First-principles data

| Formula | Case | Functional | Remark | Result |
|---|---|---|---|---|
| clean (100) surface of TiN | inhibitor layer of (dimethylamino)dimethyl(octyl)silane (bound by SiMe2(nOct)(NMe2) → SiC12H28N* + ½ H2), surface cell area 1.78 nm² | rev-vdW-DF2//r²SCAN+rVV10 | r2SCAN+rVV10 missed its lab check on layers' densities and losses; this layer may not form | θ_sat, until sites run out or further molecules gain over 0.5 eV less than the first 1.1 molecules per nm² |
| bare Ru(0001) | reaction [C8H17S]* + Ru(tmm)(CO)3 → [C8H17S]Ru(tmm)(CO)2* + CO (Ru(tmm)(CO)3 = tricarbonyl(trimethylenemethane)ruthenium) at a full inhibitor layer of 1-octanethiol (bound by OctSH → C8H17S* + ½ H2; 5.7 per nm²), 1.57 nm² cell | rev-vdW-DF2//r²SCAN+rVV10 | not checked against measurements; from a constrained structure, not a true saddle | TS energy relative to separated reactants 3.52 eV; activation energy E_a referenced to the adsorbed state 3.78 eV |
| amorphous SiO2 with 4.1×10¹⁴ OH/cm² | tricarbonyl(trimethylenemethane)ruthenium adsorbed on a full inhibitor layer of (dimethylamino)dimethyl(3,3,3-trifluoropropyl)silane (bound by SiMe2(C2H4CF3)(NMe2) + H* → SiC5H10F3* + C2H7N; 2.1 per nm²), less one molecule per cell,, in-plane cell area 1.45 nm², pressure of the gas 10 Pa | transition-state theory on ωB97M-V//r²SCAN+rVV10 | not checked against measurements; one patch of a glass that a learned potential made; the slab has a lower form; with estimated vibrations | log₁₀ of the equilibrium fractional surface coverage of the undissociated molecule at 250 °C, reactions excluded -7.3 |
| clean (110) surface of copper | reaction [C5H14NSi]* + HfCl4 → Cl* + [C5H14NSi]HfCl3* at a full inhibitor layer of (dimethylamino)trimethylsilane (bound by SiMe3(NMe2) → SiC5H14N* + ½ H2; 1.9 per nm²), surface cell area 1.08 nm² | rev-vdW-DF2//r²SCAN+rVV10 | not checked against measurements | reaction energy before product desorption, relative to the separated reactants -0.86 eV |
| amorphous HfO2 with 6.7×10¹⁴ OH/cm² | H2O adsorbed on a full inhibitor layer of 1-octanethiol (bound by OctSH + OH* → C8H17S* + H2O; 4.2 per nm²), surface cell area 1.19 nm² | transition-state theory on ωB97M-V//r²SCAN+rVV10 | r2SCAN+rVV10 missed its lab check on layers' densities and losses; one patch of a glass that a learned potential made | activation energy of non-dissociative desorption at 250 °C (Arrhenius) 1.07 eV; log10[k_des,mol (s⁻¹)] at 150 °C 4.0; log10[k_des,mol (s⁻¹)] at 250 °C 6.4; log10[k_des,mol (s⁻¹)] at 350 °C 8.0; log10[k_des,mol (s⁻¹)] at 450 °C 9.2 |
| clean (110) surface of molybdenum | reaction [C2H5S]* + Mo(CO)6 → [C2H5S]Mo(CO)5* + CO at a full inhibitor layer of diethyl sulfide (bound by Et2S → C2H5S* + C2H5*; 2.6 per nm²), in-plane cell area 1.54 nm², pressure of the gas 10 Pa | transition-state theory on r²SCAN+rVV10 | not checked against measurements; from a constrained structure, not a true saddle; with estimated vibrations | common logarithm of the net per-site reaction rate in s⁻¹ at 150 °C, competition from other reactions ignored -9.6; common logarithm of the net per-site reaction rate in s⁻¹ at 250 °C, competition from other reactions ignored -7.3; common logarithm of the net per-site reaction rate in s⁻¹ at 350 °C, competition from other reactions ignored -6.0 |
| clean (110) surface of tungsten | reaction [C2H3O2]* + WF6 → F* + [C2H3O2]WF5* at a full inhibitor layer of acetic acid (bound by AcOH → C2H3O2* + ½ H2; 7.4 per nm²), less one molecule per cell,, in-plane cell area 1.48 nm², pressure of the gas 10 Pa | transition-state theory on optB88-vdW//r²SCAN+rVV10 | not checked against measurements; a higher saddle may lie on the way; an unconfirmed saddle; with estimated vibrations | common logarithm of the rate coefficient for the reverse process (per second) at 400 °C -1.1 |
| clean tungsten-terminated WC(0001) | reaction Hf(NEtMe)4 → C12H31HfN4* + H* (by C-H scission; Hf(NEtMe)4 = tetrakis(ethylmethylamido)hafnium), surface cell area 0.88 nm² | optB88-vdW//r²SCAN+rVV10 | r2SCAN+rVV10 missed its lab check on barriers; crowded by its periodic images | TS energy relative to separated reactants -3.12 eV |
| amorphous InGaZnO4 with 6.9×10¹⁴ OH/cm² | reaction O-H* + RuO4 → O-RuO3(OH)*, surface cell area 1.16 nm² | HSE06-D3(BJ)//r²SCAN+rVV10 | not checked against measurements; its electronic state is in doubt; one patch of a glass that a learned potential made; the slab has a lower form | reaction energy before product desorption, relative to the separated reactants 0.35 eV |
| NH2/H-terminated Si(100)-(2×1) (one of each per dimer, all NH2 on the same side of the dimer row) | reaction N-H* + Ru(tmm)(CO)3 → N-Ru(CO)3(tmm·H)* (Ru(tmm)(CO)3 = tricarbonyl(trimethylenemethane)ruthenium), surface cell area 1.18 nm² | rev-vdW-DF2//r²SCAN+rVV10 | r2SCAN+rVV10 missed its lab check on barriers; the saddle may be that of another motion | activation energy E_a referenced to the adsorbed state 1.07 eV; TS energy relative to separated reactants 0.61 eV |
| a-Si3N4 slab terminated by NH2 (4.3 nm⁻²) and NH (4.3 nm⁻²) | reaction [C2H4S2]H* + Hf(NMe2)4 → [C2H4S2]Hf(NMe2)3* + HNMe2 (Hf(NMe2)4 = tetrakis(dimethylamido)hafnium) at a full inhibitor layer of 1,2-ethanedithiol (bound by ethanedithiol + NH2* → C2H5S2* + NH3; 3.4 per nm²), surface cell area 1.16 nm² | ωB97M-V//r²SCAN+rVV10 | not checked against measurements; its edge-sharing tetrahedra may be unusually reactive; one patch of a glass that a learned potential made; the reference layer relaxed to a lower form; the slab has a lower form; the top may be a constrained point on the way into the layer | TS energy relative to separated reactants -0.65 eV; activation energy E_a referenced to the adsorbed state 0.25 eV |
| amorphous Al2O3 with 7.2 OH per nm² | MoCl5 adsorbed on a full inhibitor layer of trimethoxy(phenyl)silane (bound by SiPh(OMe)3 + H* → SiC8H11O2* + CH4O; 1.8 per nm²), less one molecule per cell,, 1.11 nm² cell | transition-state theory on rev-vdW-DF2//r²SCAN+rVV10 | not checked against measurements; one patch of a glass that a learned potential made; the slab has a lower form; with estimated vibrations | activation energy of non-dissociative desorption at 400 °C (Arrhenius) 1.43 eV; log10[k_des,mol (s⁻¹)] at 250 °C 4.4; log10[k_des,mol (s⁻¹)] at 400 °C 7.5; log10[k_des,mol (s⁻¹)] at 550 °C 9.4 |